First-principles data

crystal  space group  case  method  result
Ba₄AsO₆  R-3c, #167  -  HSE06  shear modulus (Hill average) 33.19 GPa; Young's modulus (Hill average) 84.45 GPa; elastic constant C11 118.8 GPa; elastic constant C12 45.06 GPa; elastic constant C13 22.03 GPa; elastic constant C33 140.0 GPa
Ta₈Ge  I4/mmm, #139  same cell size and shape as Ta₈In  PET-OMat-S (machine-learned potential)  shear modulus (Hill average) 39.80 GPa; Young's modulus (Hill average) 109.8 GPa; elastic constant C11 177.9 GPa; elastic constant C12 150.3 GPa; elastic constant C13 123.2 GPa; elastic constant C33 217.6 GPa
CaBi₂S₄  R-3m, #166  -  rev-vdW-DF2  shear modulus (Hill average) 24.09 GPa; Young's modulus (Hill average) 59.75 GPa; elastic constant C11 93.30 GPa; elastic constant C12 26.24 GPa; elastic constant C13 21.79 GPa
Ca₂AgBiS₄  P2/m, #10  same cell size and shape as Ca₂AgBiSe₄  PBEsol  shear modulus (Hill average) 12.25 GPa; Young's modulus (Hill average) 33.13 GPa; Poisson's ratio (Hill average) 0.352; longitudinal speed of sound in a polycrystal 3.503 km/s; transverse speed of sound in a polycrystal 1.674 km/s
Sr2Pt4Si3  I-4m2  -  PET-OMat-S (machine-learned potential)  shear modulus (Hill average) 32.53 GPa; Young's modulus (Hill average) 88.46 GPa; elastic constant C11 148.0 GPa; elastic constant C12 64.17 GPa; elastic constant C13 90.02 GPa; elastic constant C33 174.3 GPa
Fe₃PtNi₁₂  P4/mmm, #123  -  EAM (force field)  shear modulus (Hill average) 70.58 GPa; Young's modulus (Hill average) 186.2 GPa; elastic constant C11 221.5 GPa; elastic constant C12 147.0 GPa; elastic constant C13 149.9 GPa; elastic constant C33 208.7 GPa
Pb₂MgSeTe₂  I4/mmm, #139  -  PET-OMat-S (machine-learned potential)  shear modulus (Hill average) 21.00 GPa; Young's modulus (Hill average) 52.05 GPa; elastic constant C11 58.49 GPa; elastic constant C12 33.68 GPa; elastic constant C13 8.45 GPa; elastic constant C33 81.05 GPa
Sc₅RhAu₄  P4/mmm, #123  -  SevenNet-l3i5 (machine-learned potential)  shear modulus (Hill average) 24.47 GPa; Young's modulus (Hill average) 68.44 GPa; elastic constant C11 133.6 GPa; elastic constant C12 97.63 GPa; elastic constant C13 103.6 GPa; elastic constant C33 135.3 GPa